Within PBE, neutral Zn on the Te site (4-fold site) in Hg2Te3Zn (C2) (-2% biaxial strain in the (100) plane of the ordered structure, 24-atom supercell, referenced to the pure elements) (remark: doubtful: it includes the strain energy of another functional's geometry) is found to have an E_f of 1.00 eV.
Li2N2Sn (P-3m1) was studied in PBEsol, where its lattice parameter a equals 3.257 angstrom, its cell length c equals 5.441 angstrom, its D_calc equals 5.335 g cm⁻³, its mean nearest-neighbour (NN) spacing equals 2.093 angstrom and its smallest interatomic separation equals 2.054 angstrom.
A neutral Fe-site vacancy in half-Heusler FeSbTa (F-43m) (24-atom supercell, referenced to the pure elements) was studied in PBEsol, where its E_f equals 3.54 eV.
The (11-20) surface of GaAlAs2 (P3m1) (12.0 Å film) was studied in r2SCAN+D4, where its theoretical Eg^dir equals 1.813 eV.
Within PBE, a Cd-for-Ag substitution (site 3 of 4) in AgAlTe2 (Pm) (25% Cd-doped) is found to have a DOS near EF (about ±0.4 eV) of 0.467 states/eV per atom.
Al2AsGaP2(0 1 0) (Imm2) (film 11.7 angstroms in thickness) was studied in PBEsol, where its E_surf equals 1.02 J/m^2.
As2Ga6P3Sb (Pm) was studied in MACE-MPA-0 (machine-learned potential), where its ΔHf equals -0.33 eV per atom.
CoNi2Si6(11-20) (P-3m1) (film 3.8 angstroms in thickness) was studied in WC (remark: doubtful: it includes the strain energy of another functional's geometry), where its E_surf equals 1.73 J/m^2.